Computed values

amorphous Fe-Hf-B-Co alloy (13 at.% Hf, 10 at.% B and 10 at.% Co, balance Fe) was studied in r²SCAN (remark: a learned potential made the glass), where its specific mass equals 9.09 g/cm^3. amorphous hafnium zirconium aluminum oxide (Zr/(Hf+Zr+Al) = 0.28, Al/(Hf+Zr+Al) = 0.24) was studied in r²SCAN+rVV10 (remark: a learned potential made the glass), where its gravimetric density equals 7.085 g/cm^3, its Young's modulus (Y) equals 145.166 GPa, its average cation coordination number equals 6.062, its average bond length equals 2.061 Å and its ΔEf equals -3.596 eV per atom. Within r²SCAN, amorphous Zr7Al3 alloy (remark: a learned potential made the glass) is found to have a gravimetric density of 5.646 g/cm^3, an average CN of 12.083, an average bond length of 3.098 Å and a ΔEf of -0.186 eV per atom. amorphous Fe-B-Zr alloy (18 at.% B and 14 at.% Zr, balance Fe) was studied in r²SCAN (remark: a learned potential made the glass), where its specific mass equals 7.21 g/cm^3.